DFT results

Calculations on the band of the Si-O stretch of O bonded to Hf and Si (mixed with the Hf-O stretch of O bonded to Hf and Si; one mode per cell) at the reacting site before the step O-Hf(OMe)3* + H2S → O-Hf(OMe)2(SH)* + MeOH (earlier: Hf(OMe)4 monomer binds at O-H and loses OMe as MeOH) on α-cristobalite SiO2(101) with 4.9 single silanols per nm² (1.6 nm² cell) with rev-vdW-DF2 (remark: such values missed their lab check in r2SCAN+rVV10) yield a harmonic wavenumber of 1009 cm-1.